Computed values

| formula | symmetry | case | method | remark | result |
|---|---|---|---|---|---|
| A15 V₃Ir | - | substitutional Pt impurity at the Ir site (Pt_Ir), 25% Pt substitution | r²SCAN | - | density of states within about 0.4 eV of the Fermi energy 0.837 states/eV per atom |
| CaGe₃ | No. 139 | - | HSE06 | doubtful | density of states within about 0.4 eV of the Fermi energy 0.359 states/eV per atom |
| SrNi₄O₈ | No. 166 | - | r²SCAN | - | density of states within about 0.4 eV of the Fermi energy 0.354 states/eV per atom; spin polarisation of the electronic states near the Fermi level 12.96 %; largest local magnetic moment (spin contribution) 1.671 Bohr magnetons |
| ZrRh3Zn2 | P-3m1 | Nb substituting for Zr, 1 in 6 | r2SCAN+SOC | - | density of states within about 0.4 eV of the Fermi energy 0.345 states/eV per atom |
| ordered Sr₀.₂₅Ca₀.₇₅Ag | No. 123 | - | PBEsol | - | density of states within about 0.4 eV of the Fermi energy 0.665 states/eV per atom |
| Ba3Hf2MoO9 | P-3m1 | - | r²SCAN | - | density of states within about 0.4 eV of the Fermi energy 0.190 states/eV per atom; spin polarisation of the electronic states near the Fermi level 99.86 %; largest local magnetic moment (spin contribution) 1.227 Bohr magnetons |
| dinickel germanide | No. 194 | substitutional Cd impurity at the Ge site (CdGe), substitution level 1/12 | r²SCAN | - | density of states within about 0.4 eV of the Fermi energy 0.557 states/eV per atom |
| delta′-dititanium nitride | - | substitutional Al impurity at the Ti site (AlTi), 25% Al substitution | LDA | - | density of states within about 0.4 eV of the Fermi energy 0.507 states/eV per atom |
| hcp In | P63/mmc | - | HSE03 | - | density of states within about 0.4 eV of the Fermi energy 0.429 states/eV per atom |
| Nb₂MoRu | No. 225 | substitutional Fe impurity at the Mo site (FeMo), substitution level 1/8 | HSE06 | - | density of states within about 0.4 eV of the Fermi energy 0.305 states/eV per atom; spin polarisation of the electronic states near the Fermi level 3.51 %; M_tot per cell 2.184 Bohr magnetons; largest local magnetic moment (spin contribution) 2.796 Bohr magnetons |
| Ga₃Al₃P₅Sb | No. 156 | neutral Al antisite on the Ga site (AlGa) (site 2 of 3), 36 atoms/cell | PBEsol | - | density of states within about 0.4 eV of the Fermi energy 0.088 states/eV per atom |
| NbMoN | No. 156 | substitutional Sn impurity at the Nb site (SnNb), substitution level 1/9 | LDA | - | density of states within about 0.4 eV of the Fermi energy 0.620 states/eV per atom |
| MgTi₂O₄ | No. 160 | - | r2SCAN+D3(BJ) | - | density of states within about 0.4 eV of the Fermi energy 0.409 states/eV per atom |
| Fe₅B₂Si | No. 140 | substitutional Mg impurity at the Si site (MgSi), substitution level 1/4 | PBEsol | doubtful: it relaxed to a cell whose proportions differ from the given one's by over 8% | density of states within about 0.4 eV of the Fermi energy 0.885 states/eV per atom; spin polarisation of the electronic states near the Fermi level -40.37 %; M_tot per cell 31.77 Bohr magnetons; largest local magnetic moment (spin contribution) 1.925 Bohr magnetons |
| WFe₄Zn | No. 216 | substitutional Co impurity at the Fe site (CoFe), substitution level 1/16 | PBEsol | - | density of states within about 0.4 eV of the Fermi energy 1.012 states/eV per atom; spin polarisation of the electronic states near the Fermi level -14.70 %; M_tot per cell 19.75 Bohr magnetons; largest local magnetic moment (spin contribution) 1.500 Bohr magnetons |
| Ti₅Te₈ | No. 12 | - | HSE12s | - | density of states within about 0.4 eV of the Fermi energy 0.486 states/eV per atom |